Simulation summary

| crystal | space group | system | method | remark | result |
|---|---|---|---|---|---|
| CuAl2 (copper dialuminide) | I4/mcm | Si randomly substituted for Al, 2.9 defects per 100 lattice sites, i.e. 4% of the Al sublattice, static lattice, directionally averaged | r²SCAN + Kubo-Greenwood on PBEsol geometries | may be somewhat high, as the method gives the perfect crystal a resistivity too | ρ0 4.9 uOhm cm; residual electrical resistivity normalized by defect concentration 1.7 μΩ cm per % of sites |
| PtAl2 (platinum dialuminide) | Fm-3m | Al lattice sites left vacant at random, 5.8 defects per 100 lattice sites, i.e. 9% of the Al sublattice, static lattice, directionally averaged | LDA + Kubo-Greenwood on PBEsol geometries | over 15% unsure, as the sampled cells differ; spin-orbit coupling, which is left out, would probably raise it; the lattice partly rebuilt itself on relaxing; a cell changed shape, which a film might not allow | ρ0 46.0 uOhm cm; residual electrical resistivity normalized by defect concentration 7.9 μΩ cm per % of sites |
| W (tungsten) | Im-3m | Ag randomly substituted for W, 3.0 defects per 100 lattice sites, static lattice, directionally averaged | PBEsol + Kubo-Greenwood | spin-orbit coupling, which is left out, would probably raise it | ρ0 24.6 uOhm cm; residual electrical resistivity normalized by defect concentration 8.2 μΩ cm per % of sites |
| Rh (rhodium) | Fm-3m | Pd randomly substituted for Rh, 5.8 defects per 100 lattice sites, static lattice, directionally averaged | PBEsol + Kubo-Greenwood | - | ρ0 3.9 uOhm cm; residual electrical resistivity normalized by defect concentration 0.68 μΩ cm per % of sites |
| Ru (ruthenium) | P63/mmc | Ge randomly substituted for Ru, 12.0 defects per 100 lattice sites, static lattice, directionally averaged | LDA + Kubo-Greenwood on PBEsol geometries | - | ρ0 76.6 uOhm cm; residual electrical resistivity normalized by defect concentration 6.4 μΩ cm per % of sites |
| Al (aluminum) | Fm-3m | Mo randomly substituted for Al, 2.9 defects per 100 lattice sites, static lattice, directionally averaged | LDA + Kubo-Greenwood on PBEsol geometries | - | ρ0 20.4 uOhm cm; residual electrical resistivity normalized by defect concentration 7.1 μΩ cm per % of sites |
| Ru60Al15N25 (amorphous) | - | static configuration from a melt quench | LDA + Kubo-Greenwood on PBEsol geometries | the same calculation in r2SCAN missed its lab check on glasses; its elements have begun to separate, so it may depend on the cell's size; a learned potential made the glass | ρ_res 162 uOhm cm |
| Ru60Al15O25 (amorphous) | - | static configuration from a melt quench | LDA + Kubo-Greenwood on PBEsol geometries | the same calculation in r2SCAN missed its lab check on glasses; its elements have begun to separate, so it may depend on the cell's size; a learned potential made the glass | ρ_res 188 uOhm cm |